formula; symmetry; case; method; maximum atomic displacement in the host lattice [Å]
zinc-blende SiGe; -; neutral germanium self-interstitial, supercell of 54 atoms; PBEsol; 1.532
Zr3CN2; #2; neutral nitrogen self-interstitial, supercell of 24 atoms; PBE; 0.201